Calculated properties

| Formula | Theory | Remark | Result |
|---|---|---|---|
| breakdown of Ti(HCl)NCl already adsorbed on N/Ti-terminated TiN(100) into TiNCl* and HCl* | rev-vdW-DF2 | freeing the products takes more than this barrier; a reactant or product has no intact minimum | breaking Ti-Cl bond distance at the TS 3.49 angstrom; TS imaginary mode frequency with a frozen slab (absolute value) 39 cm^-1; net QTAIM charge on the adsorbate in the transition state -0.57 e; zero-point energy correction to the forward activation energy 0.01 eV |
| decomposition of TiCl₃* into TiCl₂* and Cl* over Si/Ti-terminated TiSi₂(131) in the C54 phase (lattice constants ordered a < b < c) | rev-vdW-DF2 | - | breaking Ti-Cl bond distance at the TS 3.29 angstrom; TS imaginary mode frequency with a frozen slab (absolute value) 81 cm^-1; net QTAIM charge on the adsorbate in the transition state -0.60 e; zero-point energy correction to the forward activation energy -0.02 eV |
| *Ti(N(CH₃)₂)2Cl₂ + *AlH(CH₃)₂ → *Ti(N(CH₃)₂)2Cl + *AlH(CH₃)₂Cl on γ-TiAl(110) (Al-terminated) | rev-vdW-DF2 | the saddle is only one stage's, and another may be higher; DFT didn't follow the whole path | breaking Ti-Cl bond distance at the TS 2.40 angstrom; Cl-Al bond length in the transition state (forming bond) 3.09 angstrom; TS imaginary mode frequency with a frozen slab (absolute value) 82 cm^-1; net QTAIM charge on the adsorbate in the transition state -1.84 e; zero-point energy correction to the forward activation energy 0.03 eV |